hexagonal CaAlSbO (P6_3mc, hexagonal) / hybrid DFT (HSE06) / computed lowest direct bandgap 2.082 eV
cubic Ti3W5 (Im-3m, cubic) / EAM (force field) / softest optical mode frequency at q = 0 (negative if unstable) 114.8 cm⁻¹
tetragonal Pb2GeSSe2 (I4mm, tetragonal), cell parameters taken from Pb2SnSSe2 / hybrid DFT (HSE06) / computed lowest direct bandgap 1.282 eV
TiNi4Ga (Cmmm), on the lattice of ScNi4Ga / hybrid DFT (HSE06) / average DOS within approximately ±0.2 eV of the Fermi level 0.566 states/eV per atom